Calculated properties

Ga6AlAsSb6 [R3m, No. 160]
functional: PET-OMAD-S (machine-learned potential)
remark: without LO-TO splitting
top optical phonon: 321 cm-1

MnPdSeS3 [Cm, No. 8]
functional: r2SCAN+rVV10
net moment: 0.48 μB/atom